Computed values

r²SCAN run on Pd9Mg2Ca (P4/mmm) finished: density of states within about 0.4 eV of the Fermi level = 0.778 states/eV per atom
MACE-MPA-0 (machine-learned potential) run on Cr2La2CSi2 (I4/mmm), neutral missing Cr atom, 35-atom supercell, referenced to the pure elements finished: defect formation energy = 2.40 eV
GGA-PBEsol run on lithium zinc orthogermanate (Pmn2_1), neutral Ge antisite on the Zn site, 32-atom supercell, referenced to the pure elements finished: defect formation energy = 1.95 eV
HISS run on Fe5Co3Pt2 (P4/mmm), (110) surface, 7.7 Å film finished: density of states within about 0.2 eV of the Fermi level = 0.167 states/eV per atom, largest spin moment on one atom = 3.553 μB
MACE-MPA-0 (machine-learned potential) run on Rh2V3Ta3 (R32) finished: shear modulus (Hill average) = 84.05 GPa, Young's modulus (Hill average) = 223.5 GPa, elastic constant C11 = 325.0 GPa, elastic constant C12 = 155.6 GPa, elastic constant C13 = 168.4 GPa, elastic constant C33 = 336.9 GPa
r²SCAN run on BaPt4Si4 (I4/m), (001) surface, 9.2 Å film finished: surface energy = 1.09 J/m²
HSE03 run on (1 0 0)-oriented NbTaHf2Ge2 surface (Immm), 3.8 Å slab finished: work function = 3.90 eV
HSE run on AgMo7 (C2/m), Au replacing Ag, sublattice concentration 1/4 finished: density of states within about 0.4 eV of the Fermi level = 0.500 states/eV per atom
revM06 run on GaCuBr4 (C2) finished: calculated band gap = 5.35 eV
HSE run on TiInTlF6 (Cm), Cl replacing F (site 3 of 4), sublattice concentration 1/24 finished: lattice constant a = 10.04 Å, lattice constant b = 6.592 Å, lattice constant c = 5.226 Å, mean distance from the doped site to its nearest neighbour = 2.534 Å, change in volume per atom = 6.750 %
HISS run on Pd6Cu2Ge (C2/m), (001) surface, 15.4 Å film finished: density of states within about 0.2 eV of the Fermi level = 0.259 states/eV per atom
r2SCAN+rVV10 run on Ni2MgO4 (Cmcm), Sn replacing Ni, sublattice concentration 1/12 (remark: doubtful: it includes the strain energy of another functional's geometry) finished: substitution energy = -1.89 eV
r²SCAN run on KCN6O2 (P-1) finished: calculated band gap = 3.22 eV
r2SCAN+D3(BJ) run on WNb2Se6 (C2/m) finished: volume = 21.8 Å³ per atom
MACE-MPA-0 (machine-learned potential) run on Co6BPb2 (Fm-3m) finished: Poisson's ratio (Hill average) = 0.347, longitudinal speed of sound in a polycrystal = 4.527 km/s, transverse speed of sound in a polycrystal = 2.193 km/s, elastic Debye temperature = 313.1 K
GGA-PBEsol run on (11-20)-oriented ZrCrCN surface (R3m), 6.3 Å slab (remark: not the ground state) finished: work function = 3.35 eV